DFT results

formula & symmetry & method & result \\
\hline
Pt8Ti2Ge & Immm & r2SCAN meta-GGA & ħω_p (intraband, unscreened) 2.13 eV; minimum principal-axis bare plasma energy ħω_p,min 1.89 eV; lowest plasmon excitation energy 23.36 eV; solar energy absorption of an opaque layer 41 %; visible light transmission (VLT) through a 10 nm film 12 %; hyperbolic window width 0.00 eV \\
Sn8IrLa2 & P4/mmm & r2SCAN meta-GGA & ħω_p (intraband, unscreened) 3.42 eV; minimum principal-axis bare plasma energy ħω_p,min 2.60 eV; lowest plasmon excitation energy 14.00 eV; plasmonic quality factor −ε1/ε2 at 633 nm 0.42; solar energy absorption of an opaque layer 31 %; visible light transmission (VLT) through a 10 nm film 16 % \\